Q: What does r²SCAN give for interstitial H near the interface of Hf0.5Zr0.5O2/SiO2 on Si(001) (3.1 Å into the amorphous Hf0.5Zr0.5O2 from interface 2, the first interface of SiO2 with Hf0.5Zr0.5O2, bonded to 1 O at charge +1, bonded to 2 Hf + 1 Zr at charge -1) (remark: one site in one model; a metastable level in HSE06; the H stays a proton, with its electrons on the stack's own atoms; the same calculation in HSE06 missed its lab check)?
A: The 0/-1 CTL with respect to the VBM of Si is 0.28 eV.

Q: What does HSE06 give for an interstitial H defect in the near-interface region of model 2 of the SiO2/Si(001) stack (bonded to 2 Si (charge +1) or 1 Si (charge -1), 0.1 Å into Si from interface 1) (remark: one site in one model; a metastable level; includes a wider rearrangement of the stack; its rebonding leaves an atom further out short of a bond; this method missed its lab check)?
A: The 0/-1 CTL with respect to the VBM of Si is 0.67 eV, the depth of the (0/-1) transition level below the Si conduction band edge is 0.46 eV, the (0/-1) charge transition level above the VBM of amorphous SiO2 is 4.43 eV and the CTL (0/-1) depth below the a-SiO2 CBM is 3.04 eV.

Task: estimate the HSE06 result for the near-interfacial N_Si defect with H incorporated in Si4O5N2-on-Si(001) (in the silicon, 2.1 Å away from interface 1) (remark: one site in one model; one charge is only metastable; the passivant doesn't stay bonded at the defect; the defect moves or rebonds away from this site; includes a wider rearrangement of the stack; its rebonding leaves an atom further out short of a bond; its depth differs with its charge; this method missed its lab check).
Answer: 0/-1 CTL with respect to the VBM of Si 2.50 eV

Task: estimate the HISS result for an O vacancy with added 2 H near the interface of Al-doped HfO2/SiO2 on Si(001) (0.5 Å into the amorphous SiO2 from interface 2, the first interface of SiO2 with HfO2) (remark: one site in one model; one charge is only metastable; the passivant doesn't stay bonded at the defect; the same calculation in HSE06 missed its lab check).
Answer: +2/0 CTL with respect to the VBM of Si -0.27 eV

Q: What does r²SCAN give for a near-interfacial V_Si center in a HfO2-on-Si(001) stack (4.6 Å into the Si from interface 2, the lower (001) face of Si against HfO2, at a site bonded to 4 Si) (remark: one site in one model; one charge is only metastable; the same calculation in HSE06 missed its lab check)?
A: The +2/+1 CTL with respect to the VBM of Si is -0.26 eV, the +2/0 CTL with respect to the VBM of Si is -0.24 eV and the +1/0 CTL with respect to the VBM of Si is -0.23 eV.

Q: What does HISS give for missing O atom near the interface of an Al2O3 film on Si(001) (5.3 Å from the lower Si(001) interface (interface 2) into the amorphous Al2O3, bonded to 3 Al atoms) (remark: one site in one model; includes a wider rearrangement of the stack; not converged with the cell's size; a lower structure may be missing; the same calculation in HSE06 missed its lab check)?
A: The +2/0 CTL with respect to the VBM of Si is 1.11 eV.

Task: estimate the r²SCAN result for an N dangling bond (backed by two Si) near the interface of Si3N4 on Si(001) (0.6 Å into the Si from interface 1) (remark: one site in one model; one charge is only metastable; the same calculation in HSE06 failed its lab check).
Answer: +1/0 CTL with respect to the VBM of Si -0.67 eV

Q: What does HSE06 give for Cu on Si's site near the interface of pseudomorphic Si0.75Ge0.25 on Si(001) (Si0.75Ge0.25 side of interface 1, depth 2.0 Å, 4 Si first neighbours) (remark: one site in one model; one charge is only metastable)?
A: The -2/-3 CTL with respect to the VBM of Si is 1.34 eV and the depth of the (-2/-3) transition level below the Si conduction band edge is -0.21 eV.

Task: estimate the HSE06 result for the O interstitial near the interfaces of a ZrO2/SiO2/Si(001) gate stack (1.5 Å into the amorphous SiO2 from interface 3, the second interface of SiO2 with ZrO2, bonded to 1 O + 1 Si at charge 0, bonded to 2 Si at charge -2) (remark: one site in one model; one charge is only metastable; not converged with the cell's size; this method missed its lab check).
Answer: 0/-2 CTL with respect to the VBM of Si -0.77 eV, depth of the (0/-2) transition level below the Si conduction band edge 1.89 eV, (0/-2) charge transition level above the VBM of amorphous ZrO2 2.53 eV, CTL (0/-2) depth below the a-ZrO2 CBM 2.53 eV, (0/-2) charge transition level above the VBM of amorphous SiO2 3.06 eV and CTL (0/-2) depth below the a-SiO2 CBM 4.41 eV

Q: What does HSE06 give for an O vacancy near the interface of an Al2O3 and SiO2 bilayer on Si(001), Al2O3 outermost (interface 3, second contact of SiO2 with Al2O3, 2.2 Å into a-SiO2, Al/Si coordination 1/1) (remark: one site in one model; a metastable level; this method missed its lab check)?
A: The +2/+1 CTL with respect to the VBM of Si is 0.03 eV, the depth of the (+2/+1) transition level below the Si conduction band edge is 1.10 eV, the (+2/+1) charge transition level above the VBM of amorphous Al2O3 is 3.20 eV, the CTL (+2/+1) depth below the a-Al2O3 CBM is 2.24 eV, the (+2/+1) charge transition level above the VBM of amorphous SiO2 is 3.68 eV and the CTL (+2/+1) depth below the a-SiO2 CBM is 3.79 eV.